Calculated properties

Compound, Case, Method, Remark, Result
otherwise hydrogen-terminated Si(001) 2x1 surface with rebonded SB-type steps, "reaction C2H2(g) → C2H2* (addition to dangling bonds; one C atom bonds to each site) at the two atoms of the upper terrace's last dimer (bare Si and bare Si), surface supercell of 4.73 nm²", r2SCAN+rVV10, -, "change in activation energy on including ZPE, with the adsorbed state as the initial state -0.04 eV; difference in zero-point energy between the transition state and the separated reactants 0.01 eV; ZPE correction to the reaction energy, separated reactants → product 0.14 eV"
α-cristobalite SiO2(101) with 4.9 single silanols per nm², "reaction O-GaMe2* + O → O-GaMe(CH2)* + OH (hydrogen abstraction by a radical; following O-H* + GaMe3 → O-GaMe2* + CH4; the grafted Ga is bonded to one O and one OH of the surface), 1.63 nm² cell", r2SCAN+rVV10, -, change in zero-point energy from the adsorbed initial state to the transition state -0.15 eV; zero-point vibrational energy (ZPVE) correction to the transition state energy with respect to the isolated reactants -0.12 eV; ΔZPVE from isolated reactants to isolated products -0.13 eV
(100) surface of Si₀.₅Ge₀.₅ in the 2×1 reconstruction with one Cl at each end of every dimer, "etch step (*Ge)(*Si)GeCl2 + Cl2(g) → (*Si)GeCl3 + *GeCl (Cl2 breaking the Ge-Ge back bond; once the site has reacted with 1 Cl2), at the Ge that starts bonded to Cl at 2.18, Cl at 2.27, Si at 2.44 and Ge at 2.52 Å, whose 2.52 Å bond breaks, 1.22 nm² cell", r2SCAN+rVV10, includes the strain of a crowded layer; one random arrangement of the alloy, "ΔE_ZPE, adsorbed reactant to TS -0.01 eV; zero-point correction to the barrier measured from the separated reactants 0.01 eV; ZPE(adsorbed reactant state) − ZPE(separated reactants) 0.02 eV; zero-point energy correction to the reaction energy relative to the separated reactants 0.04 eV"